Calculated properties

orthorhombic W6CoPtNi4 [No. 38], under biaxial strain of -3% in the (100) plane
functional: DFT-HSE06
computed band gap: 0.00 eV

CrFe2Ni9 [P4/mmm]
functional: PBEsol+DMFT
computed band gap: 0.00 eV

Sn3Ge5Se8 [Cm], Cm order with 25% unlike pairs
functional: DFT (LDA)
computed band gap: 0.67 eV

tetragonal W3Pd2 [No. 139]
functional: r²SCAN+SOC
computed band gap: 0.00 eV